Calculated properties

Formula  Space group  Functional  Result
Al3BO6  Pmn21  hybrid DFT (HSE06)  E$_f$ -2.9 eV atom⁻¹
VCsF$_3$  P6$_3$/mmc, No. 194  r2SCAN+U  density ρ 4.35 g/cm³; ΔE vs. competing phases 33 meV atom⁻¹